Computed values

formula & symmetry & theory & result \\
\hline
HfZr2Ni2Pt2As4 & Pm & r2SCAN & DOS at E$_{F}$ with SOC 0.27 per eV per atom \\
ScMnCu4In2 & P4/mmm & r2SCAN & shortest Cu–In distance 2.68 Å; shortest Mn–Cu distance 2.68 Å; shortest Sc–Cu distance 2.76 Å \\
La2Cu4AgAl3 & P-4m2 & r2SCAN & maximum ρλ over the transport axes 21.6 ×10⁻¹⁶ Ω m² \\
C$_{8}$K$_{5}$N$_{8}$Nb & I$\bar{4}$ & r2SCAN & number of 3p electrons per potassium atom in filled states 6.0; occupied K 3p band center relative to the valence band maximum -13.99 eV; number of 4d electrons per niobium atom in filled states 4.1; occupied Nb 4d band center relative to the valence band maximum -3.99 eV; number of 2p electrons per carbon atom in filled states 2.5; occupied C 2p band center relative to the valence band maximum -5.06 eV \\
La$_{3}$O$_{7}$Sb & Cmcm & HSE06 & calculated E$_{g}$ (direct) 4.77 eV; calculated band gap with SOC 4.53 eV; calculated min. direct gap (incl. SOC) 4.77 eV \\
CsCmO2 & P63/mmc & r2SCAN & magnitude of the Cm spin magnetic moment with spin-orbit coupling 6.25 μB \\
AuCu$_{4}$Pd$_{5}$ & P4/mmm & r2SCAN & formation energy from the elements -0.1 eV per atom \\
Ga$_{2}$IrLaNi & P4/nmm & r2SCAN & average Bader volume of La 20.7 Å^3; average Bader volume of Ni 17.1 Å^3; average Bader volume of Ir 21.2 Å^3; average Bader volume of Ga 15.5 Å^3 \\